DFT results

formula  case  functional  remark  O K-edge absorption cross section at the 1st of 2 peaks [Mb]  σ_peak (O K-edge, 2nd of 2 peaks) [Mb]
am-InGaZnO₄  O atom (of a hydroxyl; neighbours Ga at 1.93 Å (which has 4 O), Ga at 1.95 Å (5 O); H at 0.978 Å; 0.98 Å from the defect) at interstitial H (charge +1; as a hydroxyl; nearest metals Ga at 2.4 Å, Ga at 2.5 Å, Zn at 2.7 Å, Ga at 3.0 Å and Ga at 3.1 Å), broadening width 1 eV, energies corrected to reproduce the experimental peak in ZnO  LAK with a full core hole on r2SCAN geometries  not checked against measurements; a learned potential made the glass  1.76  1.29